Calculated properties

We ran PET-MAD-S 1.6 (machine-learned potential) on B19 MoPt (+1% uniaxial strain along [001]) and found that its energy difference ΔE with respect to the unstrained lattice is 1.824 meV/atom and its tension-positive uniaxial stress is 3.842 GPa.